DFT results

| compound | symmetry | case | method | result | experimental value |
|---|---|---|---|---|---|
| Rh2O3 | Ia-3 | - | r2SCAN | density ρ 7.73 g/cm³; energy relative to competing phases 139 meV/atom; E_coh per atom 4.64 eV/atom | Rh2O3 (hexagonal, R-3c): density 8.2 g/cm³ (298 K) |
| AgMg8Cd7Te16 | P1 | (100) surface | r2SCAN | E_surf 0.26 J m-2 | - |